First-principles data

formula	space group	functional	remark	highest zone-center phonon frequency [cm-1]
Ba3Ga2Al3	P63/mmc, #194	DFT (r2SCAN)	without LO-TO splitting	272